Computed values

amorphous In-Zn oxide (In:Zn = 2:1), O atom (bonded to 3 In and 1 Zn; 2.74 Å from the defect) at an O vacancy holding two H (charge 0; as two H on metals; the missing O was bonded to 3 In and 1 Zn; nearest metals In at 2.0 Å, In at 2.1 Å, In at 2.4 Å, Zn at 2.7 Å and In at 3.3 Å) | HSE06 on r²SCAN geometries (remark: such values missed their lab check; a learned potential made the glass) | electric quadrupole coupling constant C_Q of the O-17 nucleus: 2.16 MHz
solid C3H6AsN (SMILES C[As](C)C#N), molecular crystal, space group P-1, 2 formula units per primitive cell | PBE0-D4//rev-vdW-DF2 (remark: the same calculation in rev-vdW-DF2 missed its lab check on differences between like compounds) | E_sub (no ZPE or thermal corrections): 73.1 kJ/mol | solid-to-gas enthalpy change at 298 K: 67.9 kJ/mol | dispersion component (D4) of the static energy of sublimation: 54.8 kJ/mol
a-GaZnO (Ga:Zn = 1:1), Ga atom (bonded to 4 O; 3.49 Å from the defect) at an O vacancy (charge +2; the missing O was bonded to 2 Ga and 1 Zn; nearest metals Ga at 2.0 Å, Ga at 2.1 Å, Zn at 2.5 Å, Ga at 3.3 Å and Ga at 3.4 Å) | HSE06 on r²SCAN geometries (remark: such values missed their lab check; a learned potential made the glass) | ⁷¹Ga quadrupole coupling constant (C_Q): 11.8 MHz
La at the Σ3 (111)[1-10] symmetric tilt grain boundary of bcc Mo, one solute atom per 0.69 nm² | RPBE (remark: the same calculation in r2SCAN missed its lab check) | energy change on moving the solute from a substitutional site in bulk Mo to the most stable segregation site: -1.90 eV
aqueous conversion of [Fe(C4H4O6)(OH)(H2O)3]⁻ (distorted trigonal bipyramidal, quintet, ligand bound by 1 carboxyl O, protonated at alcohol O ×2) to [Fe(C4H4O6)(OH)(H2O)2]⁻ (octahedral, quintet, ligand bound by 2 alcohol OH and 1 carboxyl O, protonated at coordinated alcohol O ×2), balanced by liquid water; ligand, in any protonation state: L-tartrate | ωB97M-V/SMD//B3LYP-D4 with no outer waters (remark: not checked against measurements) | standard Gibbs energy change (ΔG°, 25 °C): -1.8 kJ/mol
reaction HfCp2Cl* → HfCpCl* + (Cp)* on Si-terminated HfSi(210) (axes b < c < a) | optB88-vdW//rev-vdW-DF2 (remark: the same calculation in rev-vdW-DF2 missed its lab check) | reaction barrier measured from the adsorbed reactant: 0.32 eV
rutile TiO2, clean (110) surface, ordered monolayer of the thiol C7H8S (R-SH → RS* + H*, R = benzyl, H* on a surface anion), 2.61 molecules per nm², 1 per cell | r²SCAN+rVV10 on rev-vdW-DF2 geometries (remark: this kind of calculation missed its lab check; sensitive to the slab's thickness; such changes were mostly too negative) | ΔWF upon coating (vacuum-level offset, band bending not included): -0.52 eV
W(NtBu)2(NMe2)2 adsorbed on hydroxylated rutile SnO2(110), with 4.7 terminal OH and 4.7 bridging OH per nm², coverage 0.58 per nm², intact | r²SCAN+rVV10 (remark: the gap nearly closes, so it's sensitive to the cell and method; at best metastable, as a reacted form is lower in r2SCAN+rVV10) | total Bader charge summed over the adsorbate atoms, net of nuclear charge: 0.13 e | vacuum level shift upon adsorption: -0.60 eV
4H-carborundum, O substituting for C paired with Sc substituting for Si, on the hexagonal site of C and the quasi-cubic site of Si, net spin 1 μB at charge 0 and 0 μB at charge -1 | r²SCAN (remark: such barriers missed their lab check, and real ones can be far lower) | classical electron capture barrier at charge 0 from the configuration coordinate diagram: 0.02 eV | non-radiative electron-capture barrier by Marcus theory, starting from charge state 0: 0.02 eV | Marcus barrier for hole capture in charge state -1: 1.39 eV
the gas-phase ligand exchange SiH2ICH2CH3 + Zn(C2H5)2 → SiH2(CH2CH3)2 + Zn(C2H5)I | ωB97M-V//ωB97X-D3(BJ) (remark: not checked against measurements) | enthalpy change from reactants to products at 298 K: -99.0 kJ/mol | Gibbs free energy of reaction at 100 °C and 1 bar: -92.3 kJ/mol | Gibbs free energy of reaction at 200 °C and 1 bar: -90.6 kJ/mol | Gibbs free energy of reaction at 300 °C and 1 bar: -88.8 kJ/mol | Gibbs free energy of reaction at 400 °C and 1 bar: -87.0 kJ/mol
GeSe in the amorphous state, reaction Ge-Ge + NH3 → Ge-NH2 + H-Ge of one molecule with one Ge-Ge bond, at one 2.5 Å bond picked for a low transition state, with the attacked Ge bonded to 4 Ge, and the leaving Ge to 3 Se and 1 Ge at angles of 92°, 93° and 148° to the bond, before the molecule comes | r²SCAN+rVV10 (remark: a learned potential made the glass) | attacked-Ge Bader charge: 0.08 e | AIM charge on the departing germanium atom: 0.71 e
diamond cubic elemental silicon (Fd-3m), substitutional Au impurity paired with a substitutional Bi impurity, charge +1, spin 3/2, about C3v symmetry, nucleus: Au with 3 Si at 2.41 Å and 1 Bi at 2.75 Å, part of the defect and with the most spin | DD-PBE0 on HSE06 geometries (remark: transition-metal guests' couplings missed their lab check; the ground state is unsure; the orbital term is left out, and may be large) | isotropic hyperfine parameter a for ¹⁹⁷Au: 16.9 MHz | gold-197 anisotropic hf parameter b (A∥ = a + 2b): -4.22 MHz